## a free-standing (011) film of 7 cation layers cut from polar orthorhombic (Pca21) HfO2, polar axis c, bare
r2SCAN+rVV10 results
remark: not checked against measurements; it may have no barrier to the lower form; only metastable
mean bond length in cation layer 7 (counted from the polarization's positive face): 2.078 Å

## slab model of the orthorhombic Pca21 ZrO2 (011) surface (free-standing, 8 cation layers), polar axis c, with 1 × (NH2⁻ added on the positive face and H⁺ added on the negative face) per 38 Å² cell
r2SCAN+rVV10 results
remark: not checked against measurements
mean bond length in cation layer 7 (counted from the polarization's positive face): 2.154 Å
mean bond length in cation layer 8 (counted from the polarization's positive face): 2.095 Å

## a free-standing (011) film of 12 cation layers cut from polar orthorhombic (Pca21) Hf0.5Zr0.5O2, polar axis c, Hf and Zr in alternate planes, with 1 × (F⁻ added on the positive face and O replaced by F on the negative face) per 37 Å² cell
r2SCAN+rVV10 results
remark: not checked against measurements
mean bond length in cation layer 7 (counted from the polarization's positive face): 2.140 Å
mean bond length in cation layer 8 (counted from the polarization's positive face): 2.140 Å
mean bond length in cation layer 9 (counted from the polarization's positive face): 2.139 Å
mean bond length in cation layer 10 (counted from the polarization's positive face): 2.137 Å
mean bond length in cation layer 11 (counted from the polarization's positive face): 2.142 Å
mean bond length in cation layer 12 (counted from the polarization's positive face): 2.080 Å